DFT (r2SCAN) run on Al at the Σ9 (221)[1-10] symmetric tilt grain boundary in fcc Ir, solute in place of Ir, solute density per area 4.51 nm⁻² finished: smallest distance between an aluminum atom and any iridium atom = 2.59 Å, minimum Al-Al distance = 2.72 Å, net atomic charge of the Al solute from Bader analysis = 2.26 e, Δδ_n (normal expansion, relative to clean GB) = -0.03 Å